First-principles data

At the r2SCAN+rVV10 level, TaS2 [P3m1] shows a crystal density of 6.89 g cm⁻³, a ΔE vs. competing phases of 14 meV atom⁻¹, a cohesive energy Ec of 6.03 eV/atom and a total DOS at the Fermi energy of 0.39 per eV per atom. In the lab, TaS2 (hexagonal) shows a density of 6.86 g/cm³ (298 K). In the lab, TaS2 (phase not stated) shows a cohesive energy of 5.87 eV per atom.

At the r2SCAN+rVV10 level, Nb2NSe2 [R-3m] shows a crystal density of 6.84 g cm⁻³, a cohesive energy Ec of 5.83 eV/atom and a total DOS at the Fermi energy of 0.427 per eV per atom.